First-principles data

Q: What does r2SCAN+rVV10 give for the cesium terbium cadmium selenide CsTbCdSe3 (Cmcm, orthorhombic)?
A: The formation energy is -1.6 eV/atom.

Task: estimate the hybrid DFT (HSE06) result for ZnFe2AsO4 (C2/c).
Answer: size of the largest magnetic moment inside any iron atomic sphere 3.43 μB

Q: What does r2SCAN+rVV10 give for Br1 Ce2 I1 Si2 (P3m1, trigonal)?
A: The computed band gap with SOC is 0.00 eV.

Task: estimate the DFT (r2SCAN) result for Ba1 Cl1 O2 Sb1 (Cmcm, orthorhombic).
Answer: B0 48 GPa

Task: estimate the r2SCAN+U result for the cesium calcium nickel fluoride Cs5CaNi4F15 (P63/mmc, hexagonal).
Answer: Vzz at the Ca nucleus 1.03 ×10²¹ V/m², ηQ(Ca) 0.00, magnitude of CQ(Ca) 1.02 MHz and maximum calcium nuclear quadrupole resonance (NQR) frequency 0.218 MHz

Task: estimate the DFT (r2SCAN) result for As1 Cs1 O8 V2 (P-3, trigonal).
Answer: NN V–O separation 1.61 Å, NN As–O separation 1.82 Å and NN Cs–O separation 3.15 Å

Q: What does DFT (r2SCAN) give for Zr2IrZn intermetallic (P21/m, monoclinic)?
A: The Fermi-level density of states is 0.44 per eV per atom.

Q: What does r2SCAN+rVV10 give for ordered Ba0.75Ca0.25Se (Cmmm, orthorhombic)?
A: The Pugh's ratio B/G is 1.70, the speed of sound (longitudinal) is 4.02 km/s, the sound velocity vT (shear mode) is 2.30 km/s, the average sound velocity is 2.56 km/s, the θD is 236 K and the minimum lattice thermal conductivity is 0.46 W/m-K.